Calculated properties

DFT-PBEsol run on TiMoN2, (10-10) film, about 7 Å thick, with As for the outermost N finished: density of states within about 0.2 eV of the Fermi level = 0.651 states/eV per atom
DFT-PBEsol run on L12 MnNi₃ (111) (Pm-3m, No. 221), 8.1 Å thick film finished: density of states within about 0.2 eV of the Fermi level = 1.172 states/eV per atom, spin polarisation near the Fermi level = -17.43 %, largest spin moment on one atom = 3.420 μB
DFT (LDA) run on Al₃Zn (111) (Pm-3m, No. 221), 7.0 Å thick film (remark: doubtful) finished: density of states within about 0.2 eV of the Fermi level = 0.444 states/eV per atom
DFT-PBE run on TiSi₂, (001)-oriented film, approximately 8 Å thick finished: density of states within about 0.2 eV of the Fermi level = 0.770 states/eV per atom
optB88-vdW run on rock-salt TaC (110), 6.3 Å thick film finished: density of states within about 0.2 eV of the Fermi level = 0.416 states/eV per atom
DFT-PBEsol run on Rh2P (Fm-3m), (111) surface, 15.8 Å film finished: density of states within about 0.2 eV of the Fermi level = 0.377 states/eV per atom
DFT (LDA) run on ordered Ta₀.₂₅Nb₀.₇₅N (100) (Imm2, No. 44), 4.4 Å thick film finished: density of states within about 0.2 eV of the Fermi level = 0.799 states/eV per atom
DFT (r2SCAN) run on FeNiB₂ (100) (Pmn2₁, No. 31), 4.6 Å thick film (remark: doubtful) finished: density of states within about 0.2 eV of the Fermi level = 0.397 states/eV per atom